DFT results

Compound & Space group & Case & Method & Result \\
\hline
monoclinic FePdSb$_{4}$ & P2$_{1}$/c & (001)-oriented surface, 6.4-Å-thick slab & DFT (PBEsol) & net moment 0.2 μB per atom \\
monoclinic Sr$_{2}$CeIrO$_{6}$ & P2$_{1}$/c & neutral strontium on the iridium site (Sr$_{Ir}$), calculated in a cell of 40 atoms & HSE06 hybrid DFT & density of states within about 0.4 eV of the Fermi level 0.051 states/eV per atom; spin polarisation near the Fermi level -96.47 %; net spin moment of the cell 5 μB \\
hexagonal ordered LaCuGe$_{0.5}$Sn$_{0.5}$ & P$\bar{6}$m2 & - & r2SCAN+SOC & density of states within about 0.4 eV of the Fermi level 0.423 states/eV per atom \\
CoAgSb2 & P-3m1 & - & optB86b-vdW & density of states within about 0.4 eV of the Fermi level 0.664 states/eV per atom \\